Crystal, Symmetry, System, Theory, Remark, Result
a free-standing (001) film of 6 cation layers cut from non-polar orthorhombic (Pbcn) HfO2, -, "indexed on a 4.9 × 5.7 × 5.2 Å cell, bare", PBEsol on r2SCAN+rVV10 geometries, not checked against measurements, γ_surf (mean of both faces) 1.7 J m⁻²; ΔE_tot w.r.t. the bulk P21/c phase 618.0 meV per cation; E(parent bulk) − E(monoclinic P21/c bulk) 133.1 meV per cation; vacuum-level difference ΔE_vac between the two sides (absolute value) 0.00 eV
rhodium aluminide (RhAl), "Pm3̄m, #221", "freestanding [110]-oriented nanowire, 1.2 nm in diameter,, wire stoichiometry Al₁₈Rh₁₈, 36 atoms in the 1D unit cell", r²SCAN, not checked against measurements, E − E_bulk per atom at 0 K 0.703 eV per atom; (E − E_bulk)/A at 0 K (A the nominal surface area) 2.56 J m⁻²
the gas-phase ion-pair formation e⁻ + VO(NH2) → V(NH2)⁺ + O⁻ + e⁻, -, -, B2GP-PLYP-D3(BJ)//ωB97X-D3(BJ), not checked against measurements, 0 K thermochemical limit for the reaction 11.58 eV
bare (101̄0) face of AlN, -, "surface Al atom (bonded to 3 N, and to C of the adsorbate; 0.1 Å above the adsorbate-free surface's top heavy atom; one of 2 alike) beside intact adsorbed InMe3, at a coverage of 1.08/nm²", PBEsol ΔSCF on r2SCAN+rVV10 geometries, "its lab check passed, but had no case like this; partly dissociated, with a bond stretched by over 18%; at best metastable, as a reacted form is lower", ΔEB(Al 2p3/2) relative to the substrate line -0.08 eV
polar orthorhombic Hf₀.₅Zr₀.₅O₂ (space group 29) with cation-site Ba at 3.12% and compensating O vacancies on 1.56% of the O sublattice, -, "film orientation (111), biaxial strain -1%, alloy model: one Zr₁₆Hf₁₅BaO₆₃ SQS, domain state: single, tensor axes: 1 = long axis, 3 = P direction from the fluorite reference", GGA-PBEsol, not checked against measurements, stiffness coefficient C44 85 GPa; stiffness coefficient C55 86 GPa; stiffness coefficient C66 118 GPa
Mo(110) with half a monolayer of O adsorbed at three-fold hollows in a (2×1) pattern, -, "N atom (bonded to 2 C and Sn; one of 2 alike) of intact adsorbed Sn(NMe2)4, at a coverage of 0.89/nm²", PBEsol ΔSCF on r2SCAN+rVV10 geometries, not checked against measurements; the hole is probably overscreened in this small cell, "N 1s core-level shift (CLS) from N bonded to 2 C and one Sn in the isolated Sn(NMe2)4 molecule, aligned to the vacuum level by adding the adsorbate-free slab's work function -0.36 eV"
gas-phase H₂O⁺ formation via e⁻ + ZrF₄(OH₂) → ZrF₄ + H₂O⁺ + 2e⁻, -, -, PBE0-D3(BJ)//ωB97X-D3(BJ), not checked against measurements, 0 K thermochemical limit for the reaction 13.05 eV
gas-phase reaction NbCl4(OH) → NbCl4 + OH, -, -, a collision-limit estimate on PBE0-D3(BJ), not checked against measurements, log10 of an upper bound on the high-pressure rate constant in s⁻¹ at 200 °C -19.0; log10 of an upper bound on the high-pressure rate constant in s⁻¹ at 300 °C -12.6; log10 of an upper bound on the high-pressure rate constant in s⁻¹ at 400 °C -8.1